{"formula": "KMg2Cd2As3", "sg": "R-3m", "case": "(11-20) surface, 4.4 Å film", "xc": "HISS", "computed energy gap [eV]": 2.13}
{"formula": "Ca3IrAl3Si2 (10-10)", "sg": "P-62m, no. 189", "case": "5.9 Å film", "xc": "rev-vdW-DF2", "computed energy gap [eV]": 0.00}
{"formula": "Ta3PdPt2", "sg": "P4/mmm", "xc": "optB86b-vdW", "computed energy gap [eV]": 0.00}
{"formula": "GeSiO4", "sg": "P-421m, no. 113", "xc": "HSE06@PBE", "computed energy gap [eV]": 5.10}
{"formula": "Sn3S2SeTe3", "sg": "R3, no. 146", "xc": "r2SCAN+D3(BJ)", "computed energy gap [eV]": 0.00}
{"formula": "Sc2GeO5", "sg": "C2/c", "xc": "r2SCANh", "computed energy gap [eV]": 5.88}
{"formula": "α-Gd2S3 (001)", "case": "22.6 Å film", "measured": "bulk Gd2S3 (phase not stated): band gap = 2.55 eV", "xc": "HSE06", "computed energy gap [eV]": 1.36}
{"formula": "Y4Ga2N (001)", "sg": "I4/mmm, no. 139", "case": "22.3 Å film", "xc": "HSE06", "computed energy gap [eV]": 0.00}
{"formula": "Cr3N", "sg": "P6322", "case": "(11-20) surface, 11.5 Å film", "xc": "GGA-PBEsol", "computed energy gap [eV]": 0.00}
{"formula": "Sc3Hf3MnTe2", "sg": "P-62m, no. 189", "xc": "SCAN+rVV10", "computed energy gap [eV]": 0.00}
{"formula": "LaAuGe", "sg": "P63/mmc", "xc": "GGA-PBEsol", "computed energy gap [eV]": 0.00}
{"formula": "MoIr2", "case": "(001)-cut slab, about 11 Å thick ({0001} on the underlying hexagonal axes), with Ni for the outermost Ir", "xc": "HSE06", "computed energy gap [eV]": 0.00}
{"formula": "Mg2CuNiGe2", "case": "(010)-cut slab, about 12 Å thick ({001} on the underlying tetragonal axes), with In for the outermost Mg", "xc": "HSEsol", "computed energy gap [eV]": 0.00}
{"formula": "MnAgAl2", "sg": "P4/mmm", "case": "(110) surface, 7.9 Å film", "xc": "HSE06", "computed energy gap [eV]": 0.00}
{"formula": "BaTeO4 (001)", "sg": "P21/c, no. 14", "case": "6.8 Å film", "xc": "sX-LDA", "computed energy gap [eV]": 4.17}
{"formula": "Yb2OS2 (010)", "sg": "P21/c, no. 14", "case": "13.4 Å film", "xc": "HSE06", "remark": "4f levels left out", "computed energy gap [eV]": 3.47}
{"formula": "Ti2TaAl3", "sg": "Cmmm, no. 65", "xc": "PBEsol+DMFT", "computed energy gap [eV]": 0.00}
{"formula": "Y3Ag2In (110)", "sg": "P4/mmm, no. 123", "case": "5.1 Å film", "xc": "HSE06", "computed energy gap [eV]": 0.00}
{"formula": "CaNiAgGe", "sg": "P4/nmm", "xc": "optB86b-vdW", "computed energy gap [eV]": 0.00}
{"formula": "Ti2NbPd8 (001)", "sg": "C2/m, no. 12", "case": "18.0 Å film", "xc": "HSE06", "computed energy gap [eV]": 0.00}
{"formula": "Hf2MoIn", "sg": "P4/mmm", "case": "(110) surface, 4.8 Å film", "xc": "MGGAC", "computed energy gap [eV]": 0.00}
{"formula": "Zr2InAl", "sg": "P4/mmm", "case": "(110) surface, 6.5 Å film", "xc": "r²SCAN", "computed energy gap [eV]": 0.00}
{"formula": "La2PtAs2", "sg": "P63/mmc", "case": "(10-10) surface, 15.0 Å film", "xc": "GGA-PBEsol", "computed energy gap [eV]": 0.00}
{"formula": "Mg2Cd3Se3Te2 (11-20)", "sg": "R3m, no. 160", "case": "8.8 Å film", "xc": "HSE06", "computed energy gap [eV]": 2.43}